DFT results

[PBE+D3] alpha-cristobalite GeO2 (space group P41212): calculated widest gap near the Fermi level = 3.491 eV, calculated gap between filled and empty levels = 3.491 eV [measured: GeO2 (amorphous): optical gap = 5.6 eV (absorption edge, fused glass)]